Simulation summary

Task: estimate the r²SCAN+rVV10 result for AgAuS (space group #62).
Answer: ρ 9.22 g/cm³ and cohesion energy 3.45 eV atom⁻¹
When AgAuS (petrovskaite) is measured, the density is 9.44 g/cm³ (X-ray density).

Task: estimate the r2SCAN result for SrB2O4 (space group Pbcn).
Answer: ρ 3.34 g/cm³, formation energy ΔE<sub>cp</sub> relative to the most competing phases 7 meV per atom and cohesion energy 6.56 eV atom⁻¹

Q: What does r²SCAN+rVV10 give for LiVO<sub>3</sub> (space group #15)?
A: The ρ is 3.55 g/cm³ and the cohesion energy is 5.52 eV atom⁻¹.
Measurements on LiVO3 (C2/c) find a density of 3.0005 g/cm³ (monoclinic).

Task: estimate the r2SCAN result for Mn<sub>2</sub>Fe<sub>5</sub>As<sub>4</sub> (space group #99).
Answer: ρ 6.81 g/cm³, formation energy ΔE<sub>cp</sub> relative to the most competing phases 30 meV per atom, cohesion energy 3.93 eV atom⁻¹ and density of states at the Fermi level 0.52 per eV per atom